Crystal; Symmetry; System; Method; Transition-state energy E_TS for dissociative adsorption of H2O (ML force field for both relaxation and energies) [eV]; non-dissociative H2O adsorption energy for structures optimised and evaluated with a machine-learning interatomic potential [eV]; Dissociative adsorption energy of H2O with fragments on neighboring sites, relaxed and evaluated with a machine-learned potential [eV]
PtAu; R-3m; (01-12) surface; PET-MAD; 0.69; -0.39; 0.59